Simulation summary

[SCC-DFTB (tight binding)] silicon-I: Poisson's ratio (Hill) = 0.238, empirically estimated Vickers hardness = 9.355 GPa, polycrystalline P-wave velocity = 8.869 km/s, shear sound speed (polycrystalline) = 5.198 km/s, θD from elastic constants = 628.6 K [measured: Poisson's ratio 0.23 (substrate), Knoop hardness 1100 kgf/mm² (298 K), longitudinal speed of sound 8429 m/s, or 8.429 km/s, transverse speed of sound 5.84 km/s (approximate, anisotropic), Debye temperature 645 K (diamond, 300 K)]
[PBE] rock-salt InN [Fm-3m], on the lattice of HfN (remark: doubtful): Poisson's ratio (Hill) = 0.285, polycrystalline P-wave velocity = 6.938 km/s
[RPBE] cubic CsPbCl3 [Pm-3m]: Poisson's ratio (Hill) = 0.297, polycrystalline P-wave velocity = 2.866 km/s, shear sound speed (polycrystalline) = 1.541 km/s, θD from elastic constants = 149.5 K [measured: Poisson's ratio 0.373 (cubic perovskite, single crystal, 323 K, isotropic Hill average from single-crystal elastic constants, ultrasonic pulse), longitudinal speed of sound 2.594 km/s (cubic perovskite, single crystal, 323 K, isotropic Hill average from single-crystal elastic constants, ultrasonic pulse), transverse speed of sound 1.166 km/s (cubic perovskite, single crystal, 323 K, isotropic Hill average from single-crystal elastic constants, ultrasonic pulse), Debye temperature 119 K (cubic perovskite, 323 K, from elastic constants, from Hill average velocities, pulse ultrasonic elastic constants)]
[LDA] C [Fd-3m]: Poisson's ratio (Hill) = 0.074, empirically estimated Vickers hardness = 83.14 GPa, polycrystalline P-wave velocity = 18.20 km/s, shear sound speed (polycrystalline) = 12.34 km/s, θD from elastic constants = 2268 K [measured: Poisson's ratio 0.07 (diamond, CVD), Knoop hardness 96 GPa (diamond, single crystal, maximum over indenter orientations and crystal faces), longitudinal speed of sound 18.6 km/s (diamond), transverse speed of sound 12300 m/s (diamond), Debye temperature 1860 K (diamond, approximate value)]
[PBEsol] scandium fluoride [Pm3̄m]: Poisson's ratio (Hill) = 0.309, polycrystalline P-wave velocity = 7.717 km/s, shear sound speed (polycrystalline) = 4.054 km/s, θD from elastic constants = 532.1 K
[PBE] c-boron phosphide: Poisson's ratio (Hill) = 0.124, empirically estimated Vickers hardness = 24.55 GPa, polycrystalline P-wave velocity = 11.32 km/s, shear sound speed (polycrystalline) = 7.419 km/s, θD from elastic constants = 1065 K [measured: Poisson's ratio 0.19, Vickers hardness 33 GPa (indentation), Debye temperature 985 K]
[PW91] ordered Na₀.₇₅Li₀.₂₅Br [P4̄3m]: Poisson's ratio (Hill) = 0.449, polycrystalline P-wave velocity = 2.572 km/s, shear sound speed (polycrystalline) = 0.783 km/s, θD from elastic constants = 82.08 K
[r2SCAN] zinc-blende magnesium telluride: Poisson's ratio (Hill) = 0.338, polycrystalline P-wave velocity = 3.862 km/s, shear sound speed (polycrystalline) = 1.913 km/s, θD from elastic constants = 197.7 K